α-Ga2O3 (R-3c) with Hf/(Hf+Ga) = 3.12% (1.3×10²¹ cm⁻³) (neutral dopants in a periodic supercell, undoped r2SCAN lattice parameters, without SOC) was studied in LAK on r²SCAN geometries (remark: not checked against measurements), where its free-electron-to-donor ratio n/ND equals 1. Within TASK on r²SCAN geometries, CdTe (F-43m) with Al replacing 3.12% of the Cd atoms (4.5×10²⁰ cm⁻³) (neutral dopants in a periodic supercell, lattice constants fixed at the undoped r2SCAN+rVV10 values, without SOC) (remark: not checked against measurements) is found to have a free-electron-to-donor ratio n/ND of 1. Within TASK on r²SCAN+rVV10 geometries, 2H-WSe2 (P63/mmc) with a substitutional Cl_Se density of 3.2×10²⁰ cm⁻³ (1% of the Se sublattice) (non-SOC calculation, bulk layered phase, ordered array of charge-neutral dopants, undoped lattice constants from r2SCAN+rVV10) (remark: not checked against measurements) is found to have a free-electron-to-donor ratio n/ND of 1. the P63mc phase of InN incorporating 2.0×10²¹ Te atoms per cm³ in place of 6.25% of its N atoms (neutral dopants in a periodic supercell, undoped r2SCAN lattice parameters, without SOC) was studied in TASK on r²SCAN geometries (remark: not checked against measurements), where its free-electron-to-donor ratio n/ND equals 1. Within r2SCAN meta-GGA, GaP (F-43m) with Te replacing 1.56% of the P atoms (3.9×10²⁰ cm⁻³) (neutral dopants in a periodic supercell, undoped r2SCAN lattice parameters, without SOC) (remark: not checked against measurements) is found to have a free-electron-to-donor ratio n/ND of 1. GaAlAs2:S (P-4m2, 6.25% of As sites, [S] = 1.4×10²¹ cm⁻³) (ordered alloy, neutral dopants in a periodic supercell, undoped r2SCAN lattice parameters, without SOC) was studied in HSE06 on r²SCAN geometries (remark: not checked against measurements), where its free-electron-to-donor ratio n/ND equals 1 and its calculated intrinsic band gap of the host material equals 1.824 eV.